DFT results

## Al3Pb (No. 221)
PBEsol results
remark: doubtful: the cell and its end members may not have kept one structure
mixing enthalpy (reference states: Pb and Al, both in space group Fm-3m): 285.1 meV per atom